Within r²SCAN, a (100) slab of tetragonal Pt7SnSb2 (space group No. 139) (7.9 Å thick film) is found to have a workfunction of 4.70 eV.
monoclinic Mg2Ge2PAs3 (space group No. 5) was studied in PET-OMat-S (machine-learned potential), where its bulk elastic modulus equals 53 GPa.